gaseous Hf(NEt2)2, name: bis(diethylamido)hafnium; ωB97M-V without VV10//ωB97X-D3(BJ); permanent electric dipole moment 1.18 D
gaseous S2Cl2, name: disulfur dichloride; ωB97M-V without VV10//ωB97X-D3(BJ); permanent electric dipole moment 0.85 D
gaseous [GeF2]2; PBE0-D3(BJ); permanent electric dipole moment 0.02 D; orbital energy of the HOMO -8.55 eV; calculated HOMO/LUMO gap, ΔE_H-L 6.62 eV; zero-point correction 23.0 kJ mol⁻¹; standard molar entropy at 298 K 375 J/(mol K); wavenumber of the strongest IR-active mode in the harmonic approximation 400 cm-1
gaseous GeF2Br, name: bromodifluorogermyl radical; ωB97M-V without VV10//ωB97X-D3(BJ); permanent electric dipole moment 2.04 D
gaseous SiMe3(NMe2); PBE0-D3(BJ); permanent electric dipole moment 0.19 D; orbital energy of the HOMO -6.03 eV; calculated HOMO/LUMO gap, ΔE_H-L 5.78 eV; zero-point correction 507.0 kJ mol⁻¹; standard molar entropy at 298 K 431 J/(mol K); wavenumber of the strongest IR-active mode in the harmonic approximation 2961 cm-1
gaseous [GaF3]2, name: gallium trifluoride dimer; ωB97M-V without VV10//ωB97X-D3(BJ); permanent electric dipole moment 0.00 D
gaseous Ir(MeCp)(chd), name: (1,3-cyclohexadiene)(methylcyclopentadienyl)iridium; ωB97M-V without VV10//ωB97X-D3(BJ); permanent electric dipole moment 1.22 D
gaseous ScBr2(NH2), name: amidodibromoscandium; ωB97M-V without VV10//ωB97X-D3(BJ); permanent electric dipole moment 2.74 D
gaseous Ir(SiH2Cl)(EtCp)Cl; ωB97X-D3(BJ); magnitude of the dipole moment 6.17 D
gaseous Zn2Cl4, the dimer of ZnCl2, from the crystal with space group I-42d, 2 formula units per primitive cell; rev-vdW-DF2; dipole moment magnitude 0.00 D; minimum harmonic wave number 25 cm-1
gaseous TiCp2F2; PBE0-D3(BJ); permanent electric dipole moment 3.23 D; orbital energy of the HOMO -6.72 eV; calculated HOMO/LUMO gap, ΔE_H-L 5.15 eV; zero-point correction 459.5 kJ mol⁻¹; standard molar entropy at 298 K 439 J/(mol K); wavenumber of the strongest IR-active mode in the harmonic approximation 832 cm-1
gaseous Hf(OSiH2OSiH2OH)(CH3O)3; ωB97X-D3(BJ); magnitude of the dipole moment 1.81 D
isolated neutral Ga–Lu diatomic system, lowest state found, a positive value means Lu is the positive end of the dipole; scalar-relativistic r2SCAN; dipole moment μ at an interatomic distance of 0.8 Å 3.97 D; dipole moment μ at an interatomic distance of 0.9 Å 5.09 D; dipole moment μ at an interatomic distance of 1 Å 6.17 D; dipole moment μ at an interatomic distance of 1.1 Å 6.33 D; dipole moment μ at an interatomic distance of 1.2 Å 6.38 D; dipole moment μ at an interatomic distance of 1.3 Å 6.38 D
gaseous [Be(NMe2)2]2; PBE0-D3(BJ); permanent electric dipole moment 0.01 D; orbital energy of the HOMO -5.61 eV; calculated HOMO/LUMO gap, ΔE_H-L 5.30 eV; zero-point correction 883.5 kJ mol⁻¹; standard molar entropy at 298 K 570 J/(mol K); wavenumber of the strongest IR-active mode in the harmonic approximation 2955 cm-1
gaseous PH2F, name: fluorophosphine; ωB97M-V without VV10//ωB97X-D3(BJ); permanent electric dipole moment 1.34 D; isotropic static electronic polarizability 4.26 Å³
gaseous Hf(OB(OSiH3)2)I3; ωB97X-D3(BJ); magnitude of the dipole moment 4.18 D